Computed values

When glassy Si33.5B5.9O30.3N30.3 is calculated with r²SCAN+rVV10 (remark: a learned potential made the glass), the harmonic heat capacity (100 K) is 0.202 J/(g K), the harmonic heat capacity (150 K) is 0.354 J/(g K), the harmonic heat capacity (200 K) is 0.493 J/(g K), the harmonic heat capacity (250 K) is 0.615 J/(g K), the harmonic heat capacity (300 K) is 0.720 J/(g K) and the harmonic heat capacity (400 K) is 0.881 J/(g K).
We ran r²SCAN+rVV10 on glassy La-Ti-Hf-O (cation ratio La:Ti:Hf = 38:33:29) (remark: a learned potential made the glass) and found that its harmonic heat capacity (500 K) is 0.423 J/(g K) and its harmonic heat capacity (600 K) is 0.436 J/(g K).